Simulation summary

Calculations on Se substituting for Te (site 3 of 3) in a sheet of Hf2Te3S3 (under +1% of biaxial strain in its plane, 1 in 12) with PBE yield a work function of 4.8 eV.
With PBE, we obtain for the (11-20) surface of Mg2SSe in R3m (6.2 Å film) a ⟨dNN⟩ of 2.451 Å, an extent of the slab's atomic coordinates along the surface normal of 4.542 Å and a minimum nearest-neighbour distance of 2.375 Å.
With vdW-DF-C09, we obtain for a two-dimensional structure of trigonal BiVC2 in #156 (layer count 2) an electronic density of states near the Fermi level (within about 0.2 eV) of 0.483 states/eV per atom.
With PBE+D3(BJ), we obtain for the (0001) surface of alpha-quartz SiO2 in P3221 (7.4 Å film) (remark: doubtful: it includes the strain energy of another functional's geometry) a surface energy of 2.3 J/m². As measured, SiO2 (quartz, P3121) has a mean surface energy of 0.78 J/m² (powder).
With r²SCAN+D3(BJ), we obtain for a neutral Se-on-Pt antisite in ZrPtSe3Te in P3m1 (24-atom cell, from the pure elements) a formation energy E_f of 1.9 eV.
Calculations on a two-dimensional structure of SnS2 with PBE yield an electron affinity χ of 5.1 eV.
With r2SCAN, we obtain for rhombohedral Ge2Si3C3Sn2 (11-20) in #160 (7.3 Å thick film) a calculated minimum direct band gap of 0.317 eV.
With LDA, we obtain for fcc Ir (110) (6.8 Å thick film) a work function of 5.1 eV. As measured, it has a work function of 5.42 eV (fcc, single crystal, (110) face, field emission retarding potential).
Calculations on the (11-20) surface of CaMgGe2Si2 in R3m (3.8 Å film) with PBEsol yield a work function of 4.0 eV.
With PET-OMat-S (machine-learned potential), we obtain for orthorhombic Ta2AsP in #44 an atomic volume of 17 Å³/atom.
With PBEsol, we obtain for orthorhombic MgCdTeSe in #24 a formation energy of -0.7 eV atom⁻¹.
With MACE-MPA-0 (machine-learned potential), we obtain for monoclinic Si7CGe6 in #8 a K0 of 72 GPa.
Calculations on Hf substituting for Zr in Zr2InN in P63/mmc (1 in 16) with MACE-MPA-0 (machine-learned potential) yield a ΔE_sub of 0.1 eV.
With PBE, we obtain for the neutral Sb vacancy in trigonal InSb in #156 (36-atom host supercell, Sb-rich regime) a formation energy E_f of 2.0 eV.
Calculations on hexagonal BaTaS3 (10-10) in #194 (11.8 Å thick film) with PBE (remark: doubtful: it includes the strain energy of another functional's geometry) yield a surface energy of 0.3 J/m².
Calculations on a two-dimensional structure of monoclinic WMoTe4 in #8 (1-layer-thick film) with PBE+D3(BJ) yield a cleavage energy of 0.6 J/m².